Compound & Symmetry & System & Functional & Remark & Result & lab value \\
\hline
fluorite HfH₂ & - & - & LDA & - & N(E) within ~0.2 eV of E_F 0.419 states/eV per atom; average Fermi velocity 2.799 10⁵ m/s & - \\
sodium lanthanum tin oxide Na₂La₂Sn₃O₁₀ & No. 139 & - & r2SCAN+D3(BJ) & doubtful & direction-averaged hole mass m_h (harmonic mean) 2.939 m_e & - \\
GeSSe & - & 2D slab, uniaxially strained in-plane by +2.4%, normal to a shortest lattice vector & CHGNet 0.3.0 (machine-learned potential) & without LO-TO splitting & ω_max(Γ) 271 cm-1 & - \\
Zn₃SSe₂ & No. 156 & - & PBE+D3(BJ) & - & direction-averaged hole mass m_h (harmonic mean) 0.277 m_e & - \\
Cs₂Ni₂Cl₃I₃ & No. 8 & spin-paired calculation & vdW-DF & - & calculated band gap 0.00 eV & - \\
rock-salt TiN & - & - & PBEsol & without LO-TO splitting & ω_max(Γ) 536 cm-1 & - \\
Ba3Sn2TiO9 & P4/mmm & +1.6% biaxial strain in the (100) plane, other dimensions held & r²SCAN & - & direction-averaged hole mass m_h (harmonic mean) 1.808 m_e; strain energy E_s 7.558 meV atom⁻¹; mean biaxial stress (tension positive) 5.757 GPa & - \\
orthorhombic YCrO₃ & - & - & PBE+U & - & calculated k-mesh bandgap (can be wider than the actual bandgap, values under 0.1 eV given as 0) 3.14 eV & - \\
tungsten iron nickel boride W₄FeNiB₄ & No. 12 & - & MACE-MPA-0 (machine-learned potential) & - & Voigt–Reuss–Hill shear modulus 191.8 GPa; Young's modulus (Voigt–Reuss–Hill average) 490.3 GPa; Voigt-Reuss-Hill Poisson ratio ν_VRH 0.278; longitudinal wave velocity of the polycrystalline aggregate 6.627 km/s; transverse elastic wave velocity in the polycrystal 3.673 km/s; elastic-constant Debye temperature T_D 557.5 K & - \\
copper gallium tungsten oxide CuGaW₂O₈ & No. 15 & (100) biaxial strain, ε = +2% & PBE0 & - & calculated smallest direct gap 2.651 eV & - \\
indium oxide In₂O₃ & No. 43 & - & r²SCAN & - & crystallographic density D_x 7.502 g cm⁻³; average nearest-neighbor distance ⟨d_NN⟩ 2.118 Å; unit cell dimension a 10.35 Å; cell length b 14.99 Å; cell parameter along the c axis 3.168 Å; average distance from the In site to its 4 nearest neighbors 2.170 Å & In2O3 (cubic, Ia-3): density 7.117 g/cm³ \\
DyZnTl & P63/mmc & on the lattice of LaZnTl & r2SCAN+D3(BJ)-ATM & - & magnetization M 1.62 μB per atom & - \\
cubic SbRb₃ & - & - & BLYP & doubtful: the gap is so narrow that the bands may be inverted & direction-averaged hole mass m_h (harmonic mean) 0.881 m_e & - \\
V2SO6 & P42/mnm & - & r²SCAN & - & max. atomic spin moment m_s 1.180 μ_B & - \\
cubic ZrO₂ & No. 225 & - & PBEsol & - & static dielectric constant κ 40.3 & static permittivity 29.3 (cubic) \\
zirconium tungsten carbide ZrWC & No. 6 & - & LDA & doubtful: it includes the strain energy of another functional's geometry & total-energy difference E − E(ordered Ima2) -20.80 meV atom⁻¹ & - \\
InSbTe3 & - & sheet & PBE & - & E_vac − E_F 5.17 eV & - \\
α-MgCl₂ & - & - & rev-vdW-DF2 & - & lowest zone-centre optic mode frequency (negative when imaginary) 156.5 cm-1 & - \\
sodium lanthanum hafnium oxide NaLaHf₂O₆ & No. 123 & - & r²SCAN & - & average volume per atom 13.7 A^3/atom & - \\
tin tungsten oxide SnWO₅ & No. 107 & - & LDA & - & heat of formation -2.02 eV/atom & - \\
CrTaS₂Se₂ & No. 156 & - & optB88-vdW & - & average volume per atom 19.8 A^3/atom & - \\
HfVSSe₃ & No. 156 & +0.5% strain applied along the [11̄00] axis & PBE+D3(BJ) & - & ⟨ε_⊥⟩ -0.104 % & - \\
scandium copper indium oxide ScCu₂InO₄ & No. 12 & - & PBEsol & - & average volume per atom 13.2 A^3/atom & - \\
In₃Ga₂N₄As & No. 160 & - & MACE-MPA-0 (machine-learned potential) & - & elastic tensor component C44 37.54 GPa; Voigt-Reuss-Hill Poisson ratio ν_VRH 0.313; theoretical Vickers hardness (H_v, empirical model) 6.227 GPa; longitudinal wave velocity of the polycrystalline aggregate 4.955 km/s; transverse elastic wave velocity in the polycrystal 2.584 km/s; elastic-constant Debye temperature T_D 337.9 K & - \\
PbSiCl₆ & No. 5 & +1.2% strain applied along the [100] axis & HSE06@PBE & - & calculated smallest direct gap 4.785 eV & - \\
Cd5SeTe4 & I-4 & - & PBEsol & - & average volume per atom 32.9 A^3/atom & - \\
tantalum molybdenum oxide TaMoO₄ & - & 2D slab, in-plane ε_xx = ε_yy = -1.5% & LDA+U & - & E_vac − E_F 7.76 eV & - \\
intermetallic FeCo₅ & No. 8 & - & PBEsol & - & unit cell dimension a 9.069 Å; cell length b 2.458 Å; cell parameter along the c axis 5.847 Å; crystallographic density D_x 9.264 g cm⁻³; average nearest-neighbor distance ⟨d_NN⟩ 2.430 Å; conventional-cell β 105.4 ° & - \\
WSiC₂ & No. 156 & - & rVV10 & doubtful: it includes the strain energy of another functional's geometry & heat of formation 0.22 eV/atom & - \\
intermetallic MgPb & No. 51 & (001) biaxial strain, ε = -1.5% & MACE-MPA-0 (machine-learned potential) & - & lowest zone-centre optic mode frequency (negative when imaginary) 10.96 cm-1 & - \\
indium copper oxide InCuO & No. 67 & - & LDA & - & N(E) within ~0.4 eV of E_F 0.174 states/eV per atom & - \\
SiSn & No. 186 & (0001) biaxial strain, ε = +1% & optB88-vdW & - & lowest zone-centre optic mode frequency (negative when imaginary) 41.66 cm-1 & - \\